First-principles data

Crystal	Symmetry	Functional	Calculated band gap [eV]	experimental value
MgCdGe$_2$O$_4$	No. 99	DFT (r2SCAN)	0.6	-
PtNi	P-6m2	DFT (PBEsol)	0.0	Pt0.5Ni0.5 (alloy, disordered fcc, Fm-3m): band gap = 0 eV (a metal, no gap)